Calculated properties

- Mg$_{3}$TeSe$_{2}$ (space group Cc), hole self-trapping: r2SCAN+rVV10 polaron stabilization energy 0.22 eV, level energy relative to the VBM (E − E$_{VBM}$) 0.73 eV, lattice distortion energy 0.51 eV
- Sr-hardystonite (distrontium zinc disilicate), hole self-trapping: DFT-r2SCAN polaron stabilization energy 0.59 eV, level energy relative to the VBM (E − E$_{VBM}$) 1.62 eV, lattice distortion energy 1.03 eV